pristine (100) facet of VN, recoil ejection of V from the surface, single trajectory, V bonded to 5 N atoms of the slab and 0.33 Å lower than the highest atom, given 8.125 eV of kinetic energy along the outward normal, 0.67 nm² supercell, T = 0 K; r2SCAN molecular dynamics; outward z-displacement of V at time 9.58 fs: 0.52 Å; outward z-displacement of V at time 20.09 fs: 1.06 Å; outward z-displacement of V at time 29.65 fs: 1.50 Å; outward z-displacement of V at time 43.39 fs: 2.03 Å; outward z-displacement of V at time 60.09 fs: 2.52 Å; outward z-displacement of V at time 82.55 fs: 3.03 Å